DFT results

1. intermetallic Cu3Al in #59, free-standing (001) nanofilm (thickness 0.89 nm), a shorter than b, 8 atomic layers, Al/Cu-terminated on both faces, cut 0.77 Å above the next Cu layer, 300 K, current along [010]: RPBE on rescaled r2SCAN geometries (remark: not checked against measurements) ballistic conductance per width 9.37 G₀/nm, ballistic conductance per cross-sectional area 0.793 ×10¹⁵ S/m², ratio to the bulk's ballistic conductance per area 0.832, ratio to the bulk's conductivity (at the same constant relaxation time) 0.785
2. intermetallic PtAl2 in #225, free-standing (110) nanofilm (thickness 1.88 nm), 9-layer slab at 300 K, current in the [001] direction: r2SCAN (remark: not checked against measurements) ballistic conductance per width (Fermi level shifted by -0.2 eV) 18.6 G₀/nm, ballistic conductance per width (Fermi level shifted by -0.1 eV) 18.3 G₀/nm, ballistic conductance per width (Fermi level shifted by +0.1 eV) 17.0 G₀/nm, ballistic conductance per width (Fermi level shifted by +0.2 eV) 16.4 G₀/nm
3. ScAl in Pm-3m, free-standing 0.84 nm thick (100) film, 5 atomic layers, both faces Al-terminated, 300 K, current along [010]: PBEsol on rescaled r2SCAN geometries (remark: not checked against measurements) ballistic conductance per width (Fermi level shifted by -0.2 eV) 5.23 G₀/nm, ballistic conductance per width (Fermi level shifted by -0.1 eV) 5.32 G₀/nm, ballistic conductance per width (Fermi level shifted by +0.1 eV) 4.20 G₀/nm, ballistic conductance per width (Fermi level shifted by +0.2 eV) 3.60 G₀/nm
4. intermetallic AuAl2 in #225, free-standing (110) nanofilm (thickness 0.64 nm), 3-layer slab at 300 K, current in the [1-10] direction: PBEsol on rescaled r2SCAN geometries (remark: not checked against measurements) ballistic conductance per width 6.00 G₀/nm, ballistic conductance per cross-sectional area 0.731 ×10¹⁵ S/m², ratio to the bulk's ballistic conductance per area 1.02, ratio to the bulk's conductivity (at the same constant relaxation time) 0.813
5. intermetallic CuAl2 in #140, free-standing (100) nanofilm (thickness 1.1 nm), ordered chlorine adsorption at 3.5 atoms/nm² on the upper face of a slab of 11 atomic planes, each side ending in Al initially 1.09 Å from the Al plane beneath, conduction along [001] at 300 K: PBEsol on rescaled r2SCAN geometries (remark: not checked against measurements; partly reconstructed from the ideal cut) ballistic conductance per width 12.3 G₀/nm, ballistic conductance per cross-sectional area 0.867 ×10¹⁵ S/m², ratio to the bulk's ballistic conductance per area 0.758, ratio to the bulk's conductivity (at the same constant relaxation time) 0.597, ratio to the clean film's ballistic conductance (along the same crystal direction) 0.856
6. VSi2 (vanadium silicide) in #180, free-standing (0001) nanofilm (thickness 2.32 nm), 11-layer slab at 300 K, current in the [10-10] direction: RPBE on rescaled r2SCAN geometries (remark: not checked against measurements) ballistic conductance per width (Fermi level shifted by -0.2 eV) 9.56 G₀/nm, ballistic conductance per width (Fermi level shifted by -0.1 eV) 8.71 G₀/nm, ballistic conductance per width (Fermi level shifted by +0.1 eV) 9.27 G₀/nm, ballistic conductance per width (Fermi level shifted by +0.2 eV) 8.12 G₀/nm
7. MoP in P-6m2, free-standing 3.02 nm thick (0001) film, 19 atomic layers, both faces Mo-terminated, with 5.5 F atoms/nm² adsorbed in an ordered layer on the top face, 300 K, current along [11-20]: r2SCAN (remark: not checked against measurements) ballistic conductance per width (Fermi level shifted by -0.2 eV) 20.1 G₀/nm, ballistic conductance per width (Fermi level shifted by -0.1 eV) 21.1 G₀/nm, ballistic conductance per width (Fermi level shifted by +0.1 eV) 19.7 G₀/nm, ballistic conductance per width (Fermi level shifted by +0.2 eV) 20.0 G₀/nm
8. TaSi2 in P6222, free-standing 1.75 nm thick (0001) film, 8 atomic layers, 300 K, current along [10-10]: RPBE on rescaled r2SCAN geometries (remark: not checked against measurements) ballistic conductance per width 10.1 G₀/nm, ballistic conductance per cross-sectional area 0.442 ×10¹⁵ S/m², ratio to the bulk's ballistic conductance per area 1.25, ratio to the bulk's conductivity (at the same constant relaxation time) 0.870
9. RuSi in Pm-3m, free-standing 2.27 nm thick (110) film, 11 atomic layers, 300 K, current along [1-10]: PBEsol on rescaled r2SCAN geometries (remark: not checked against measurements) ballistic conductance per width (Fermi level shifted by -0.2 eV) 14.2 G₀/nm, ballistic conductance per width (Fermi level shifted by -0.1 eV) 13.8 G₀/nm, ballistic conductance per width (Fermi level shifted by +0.1 eV) 12.4 G₀/nm, ballistic conductance per width (Fermi level shifted by +0.2 eV) 11.7 G₀/nm
10. Pd2Si (palladium silicide) in #189, free-standing (11-20) nanofilm (thickness 0.32 nm), asymmetric slab of 5 atomic layers, Pd-terminated top surface cut 0.44 Å above the next Pd plane, T = 300 K, transport along [1-100]: PBEsol + non-self-consistent spin-orbit coupling on rescaled r2SCAN geometries (remark: not checked against measurements) ballistic conductance per width (Fermi level shifted by -0.1 eV) 1.33 G₀/nm
11. intermetallic Cu2Al3 in #164, free-standing (11-20) nanofilm (thickness 0.82 nm), 4-layer slab at 300 K, current in the [1-100] direction: PBEsol on rescaled r2SCAN geometries (remark: not checked against measurements) ballistic conductance per width 6.34 G₀/nm, ballistic conductance per cross-sectional area 0.599 ×10¹⁵ S/m², ratio to the bulk's ballistic conductance per area 1.01, ratio to the bulk's conductivity (at the same constant relaxation time) 0.835
12. Os in #194, free-standing (0001) nanofilm (thickness 1.08 nm), thickness: 5 atomic layers, top-side adsorbate: ordered Cl at 7.7 atoms/nm², temperature: 300 K, transport direction: [11-20]: PBEsol + non-self-consistent spin-orbit coupling on rescaled r2SCAN geometries (remark: not checked against measurements; the adsorbed atoms are so close that they probably repel and overlap) ballistic conductance per width 14.4 G₀/nm, ballistic conductance per cross-sectional area 1.04 ×10¹⁵ S/m², ratio to the bulk's ballistic conductance per area 0.918, ratio to the bulk's conductivity (at the same constant relaxation time) 0.586, ratio to the clean film's ballistic conductance (along the same crystal direction) 0.687
13. TiSi2 (titanium silicide) in #70, free-standing (001) nanofilm (thickness 2.98 nm), a < b < c setting, 14 atomic layers thick, ordered F adlayer on the top surface at 5.1 atoms/nm², T = 300 K, transport along [100]: RPBE on rescaled r2SCAN geometries (remark: not checked against measurements) ballistic conductance per width 20.5 G₀/nm, ballistic conductance per cross-sectional area 0.526 ×10¹⁵ S/m², ratio to the bulk's ballistic conductance per area 0.795, ratio to the bulk's conductivity (at the same constant relaxation time) 0.633, ratio to the clean film's ballistic conductance (along the same crystal direction) 0.964
14. intermetallic Al3Hf in #139, free-standing (112) nanofilm (thickness 2.35 nm), D0_22, 10 atomic layers thick, T = 300 K, transport along [1-10]: r2SCAN (remark: not checked against measurements) ballistic conductance per width (Fermi level shifted by -0.2 eV) 9.42 G₀/nm, ballistic conductance per width (Fermi level shifted by -0.1 eV) 9.22 G₀/nm, ballistic conductance per width (Fermi level shifted by +0.1 eV) 8.49 G₀/nm, ballistic conductance per width (Fermi level shifted by +0.2 eV) 8.11 G₀/nm
15. Pt2Al3 in P-3m1, free-standing 0.8 nm thick (10-10) film, 7 atomic layers, both faces Al-terminated, 300 K, current along [1-210]: PBEsol on rescaled r2SCAN geometries (remark: not checked against measurements) ballistic conductance per width 2.69 G₀/nm, ballistic conductance per cross-sectional area 0.261 ×10¹⁵ S/m², ratio to the bulk's ballistic conductance per area 0.537, ratio to the bulk's conductivity (at the same constant relaxation time) 0.432
16. intermetallic Al2Sc in #227, free-standing (111) nanofilm (thickness 1.96 nm), [10-1] transport at 300 K, 17 atomic layers, two Al-terminated surfaces with an as-cut outer Al–Sc interlayer distance of 1.64 Å: r2SCAN (remark: not checked against measurements) ballistic conductance per width (Fermi level shifted by -0.2 eV) 13.2 G₀/nm, ballistic conductance per width (Fermi level shifted by -0.1 eV) 12.2 G₀/nm, ballistic conductance per width (Fermi level shifted by +0.1 eV) 9.14 G₀/nm, ballistic conductance per width (Fermi level shifted by +0.2 eV) 9.35 G₀/nm